YCo2Ga2 [I4/mmm], (100) surface, 6.0 Å film by DFT (PBEsol) -> density of states within about 0.2 eV of the Fermi level 1.098 states/eV per atom
Co2PdSi2 [P4/mbm] by vdW-DF-C09 -> density of states within about 0.2 eV of the Fermi level 0.541 states/eV per atom
(101̄0) rhombohedral MgLaAu₄Zn₂ surface [R3̄m], thickness t = 6.4 Å by r²SCAN+SOC -> density of states within about 0.2 eV of the Fermi level 0.426 states/eV per atom
BaPdZn2 [Cmcm] by DFT-LDA -> density of states within about 0.2 eV of the Fermi level 0.479 states/eV per atom
Hf3Ru2Pd [P4/mmm], (110) surface, 9.0 Å film by r²SCAN+SOC -> density of states within about 0.2 eV of the Fermi level 0.651 states/eV per atom
VB [Pnma], (001) surface, 4.3 Å film by hybrid DFT (HSE06) -> density of states within about 0.2 eV of the Fermi level 0.294 states/eV per atom
PdNiAu6 [I4/mmm], (100) surface, 4.0 Å film by hybrid DFT (HSE06) -> density of states within about 0.2 eV of the Fermi level 0.253 states/eV per atom, largest spin moment on one atom 1.024 μB
WCr2 [P63/mmc], (10-10) surface, 4.1 Å film by DFT (PBEsol) -> density of states within about 0.2 eV of the Fermi level 1.403 states/eV per atom
tetragonal WRu₃CoSi₅ [P4mm] by hybrid DFT (HSE06) -> density of states within about 0.2 eV of the Fermi level 0.383 states/eV per atom
(100) tetragonal BaFeSi₃ surface [I4mm], thickness t = 8.5 Å by DFT (PBEsol) -> density of states within about 0.2 eV of the Fermi level 0.820 states/eV per atom, spin polarisation near the Fermi level -28.33 %, largest spin moment on one atom 2.096 μB
MoSi2-type Ti2Pd [I4/mmm] by DFT (r2SCAN) -> density of states within about 0.2 eV of the Fermi level 0.590 states/eV per atom, mean Fermi velocity 4.497 10⁵ m/s
(110) cubic RuCoGa₂ surface [Fm3̄m], thickness t = 4.1 Å by HSE12s -> density of states within about 0.2 eV of the Fermi level 0.278 states/eV per atom, spin polarisation near the Fermi level 8.56 %, largest spin moment on one atom 2.077 μB
tetragonal MoRh₃Al₂ [P4/mmm] by OFR2 -> density of states within about 0.2 eV of the Fermi level 0.386 states/eV per atom
(112̄0) rhombohedral SrMgPd₂ surface [R3̄m], thickness t = 4.5 Å by hybrid DFT (HSE06) -> density of states within about 0.2 eV of the Fermi level 0.410 states/eV per atom
Zr₂WVC₄, (112̄0) slab, slab thickness of about 8 Å by DFT (r2SCAN) -> density of states within about 0.2 eV of the Fermi level 0.351 states/eV per atom
(101̄1) rhombohedral HfTi₆Sn₄ surface [R3̄m], thickness t = 14.3 Å by DFT (PBEsol) -> density of states within about 0.2 eV of the Fermi level 1.031 states/eV per atom
Sc5SeS5 [C2/m], (100) surface, 10.9 Å film by DFT-LDA -> density of states within about 0.2 eV of the Fermi level 0.515 states/eV per atom
tetragonal La₄YIn₅ [P4/mmm] by optB88-vdW -> density of states within about 0.2 eV of the Fermi level 0.559 states/eV per atom
(110) monoclinic Ba₃Cu₂Si₄ surface [C2/m], thickness t = 7.7 Å by DFT (r2SCAN) -> density of states within about 0.2 eV of the Fermi level 0.532 states/eV per atom
(001) orthorhombic HfCoSi surface [Pnma], thickness t = 10.5 Å by DFT-LDA -> density of states within about 0.2 eV of the Fermi level 0.868 states/eV per atom
SrFe2P2 [I4/mmm], (101) surface, 3.6 Å film by PBEsol+SOC -> density of states within about 0.2 eV of the Fermi level 0.823 states/eV per atom, largest spin moment on one atom 1.795 μB, largest orbital moment on one atom, in size 0.098 μB
(110) tetragonal Mg₃IrAu₂ surface [P4/mmm], thickness t = 11.0 Å by DFT (PBEsol) -> density of states within about 0.2 eV of the Fermi level 0.432 states/eV per atom
orthorhombic WPd₄Au [Pmmm] by DFT (r2SCAN) -> density of states within about 0.2 eV of the Fermi level 0.526 states/eV per atom
(112̄0) trigonal PdAuSnSb surface [P3m1], thickness t = 4.2 Å by hybrid DFT (HSE06) -> density of states within about 0.2 eV of the Fermi level 0.404 states/eV per atom